Computed values

[r2SCAN] barium orthogermanate (Ba2GeO4) (Ama2), at the lattice parameters of Sr2GeO4 (remark: doubtful: the result may have an error that comes from the set-up or the analysis): mean distance from the Ba site to its first shell of neighbours = 2.544 Å
[AM05] IrB2 (Pmmn): density of states within about 0.2 eV of the Fermi level = 0.272 states/eV per atom
[PBEsol] CuAlSTe (I212121): transverse speed of sound in a polycrystal = 2.476 km/s, elastic Debye temperature = 294.1 K
[PBEsol] Hf3BN (R3m) (remark: without LO-TO splitting): highest zone-center phonon = 622 cm⁻¹
[mBEEF] WAg2Cu (P4/mmm): volume = 15 Å³ per atom
[PBEsol] Nb2CoNi5 (C222): density of states within about 0.4 eV of the Fermi level = 0.834 states/eV per atom, shear modulus (Hill average) = 98.75 GPa, Young's modulus (Hill average) = 260.2 GPa, highest zone-centre vibration of the computed cell = 262.8 cm⁻¹, energy of mixing from NbCo3 and NbNi3 in the I4/mmm structure = 7.392 meV/atom, Poisson's ratio (Hill average) = 0.318
[SevenNet-l3i5 (machine-learned potential)] Cs2SeSO5 (P1): bulk modulus = 14 GPa
[PET-OMat-S (machine-learned potential)] SrMnIrP2 (I-4m2): shear modulus (Hill average) = 40.06 GPa, Young's modulus (Hill average) = 103.2 GPa, elastic constant C11 = 178.7 GPa, elastic constant C12 = 80.22 GPa, elastic constant C13 = 51.85 GPa, elastic constant C33 = 80.05 GPa
[r2SCAN+rVV10] W3Mo6MnCr2 (Imm2): formation energy = 0.1 eV per atom
[PBEsol] Ca3CuSn2 (P4/mmm): density of states within about 0.2 eV of the Fermi level = 0.468 states/eV per atom, shear modulus (Hill average) = 24.06 GPa, Young's modulus (Hill average) = 60.93 GPa, elastic constant C11 = 64.76 GPa, elastic constant C12 = 31.80 GPa, elastic constant C13 = 29.97 GPa
[GFN1-xTB (tight binding)] TiSi3C4 (P3m1) (remark: without LO-TO splitting): highest zone-center phonon = 790 cm⁻¹
[PBEsol] Be2C3 (Pnnm), +3.6% uniaxial strain along [010]: volume = 8 Å³ per atom